Simulation summary

| formula | space group | system | functional | remark | result |
|---|---|---|---|---|---|
| zinc-blende GeSi | - | substitutional hydrogen impurity at the germanium site (HGe), with the pure elements as reservoirs | HSE06 hybrid DFT | not checked against measurements | E_form (EF at midgap) 3.38 eV; lowest-formation-energy charge state at midgap -1 e; formation energy E_f of the defect with charge +1 for a Fermi level at the top of the valence band 3.44 eV; formation energy E_f of the defect with charge 0 for a Fermi level at the top of the valence band 3.53 eV; formation energy E_f of the defect with charge -1 for a Fermi level at the top of the valence band 3.92 eV; formation energy E_f of the defect with charge -2 for a Fermi level at the top of the valence band 4.76 eV |
| GaAs | - | lithium interstitial (Li_i), with the pure elements as reservoirs | r2SCAN with HSE06 band edges | a lower state may be missing; not checked against measurements | E_form (EF at midgap) -0.36 eV; lowest-formation-energy charge state at midgap 1 e |
| ScAl7N8 | Cm | Ge on Al's site, an ordered alloy, on the 2a site with 4 N neighbours at a mean 1.91 Å, with the pure elements as reservoirs | rev-vdW-DF2 with HSE06 band edges | not checked against measurements | E_form (EF at midgap) 2.87 eV; lowest-formation-energy charge state at midgap 1 e |
| ZrO2 | Pca2_1 | aluminum interstitial (Al_i), with the pure elements as reservoirs | rev-vdW-DF2 with HSE06 band edges | a lower state may be missing; not checked against measurements | E_form (EF at midgap) -0.17 eV; lowest-formation-energy charge state at midgap 3 e |
| monoclinic HfO2 | P2_1/c | nickel interstitial (Ni_i), with the pure elements as reservoirs | HSE06 hybrid DFT | a lower state may be missing; a hybrid suits this metal reservoir poorly; not checked against measurements | E_form (EF at midgap) 1.49 eV; lowest-formation-energy charge state at midgap 1 e; formation energy E_f of the defect with charge +3 for a Fermi level at the top of the valence band -4.48 eV; formation energy E_f of the defect with charge +2 for a Fermi level at the top of the valence band -4.05 eV; formation energy E_f of the defect with charge +1 for a Fermi level at the top of the valence band -1.35 eV; formation energy E_f of the defect with charge 0 for a Fermi level at the top of the valence band 3.20 eV |
| B4C | Cm | interstitial N, with the pure elements as reservoirs | rev-vdW-DF2 with HSE06 band edges | a lower state may be missing; not checked against measurements | E_form (EF at midgap) 0.91 eV; lowest-formation-energy charge state at midgap -1 e |
| B-Ta2O5 | - | substitutional scandium impurity at the tantalum site (ScTa), with the pure elements as reservoirs | r2SCAN with HSE06 band edges | not checked against measurements | E_form (EF at midgap) 1.00 eV; lowest-formation-energy charge state at midgap -2 e |
| GaP | - | substitutional sodium impurity at the gallium site (NaGa), with the pure elements as reservoirs | HSE06 hybrid DFT | not checked against measurements | E_form (EF at midgap) 2.71 eV; lowest-formation-energy charge state at midgap -2 e; formation energy E_f of the defect with charge +1 for a Fermi level at the top of the valence band 3.55 eV; formation energy E_f of the defect with charge 0 for a Fermi level at the top of the valence band 3.66 eV; formation energy E_f of the defect with charge -1 for a Fermi level at the top of the valence band 4.14 eV; formation energy E_f of the defect with charge -2 for a Fermi level at the top of the valence band 4.97 eV |